Simulation summary

formula & symmetry & system & functional & result \\
\hline
ZnTe & F-43m & Hf on Zn's site & r2SCAN+rVV10 & nearest-neighbour distance d_NN of Hf (neighbour: Te), charge +1 2.77 Å; off-centre displacement of the Hf atom at charge +1 0.06 Å; nearest-neighbour distance d_NN of Hf (neighbour: Zn), charge -1 2.65 Å; off-centre displacement of the Hf atom at charge -1 0.32 Å; nearest-neighbour distance d_NN of Hf (neighbour: Zn), charge -2 2.65 Å; off-centre displacement of the Hf atom at charge -2 0.64 Å \\
α-germanium(II) telluride & R3m & hafnium atom occupying a germanium lattice site & DD-RSH-CAM & nearest-neighbour distance d_NN of Hf (neighbour: Te), charge +2 2.89 Å; off-centre displacement of the Hf atom at charge +2 0.39 Å \\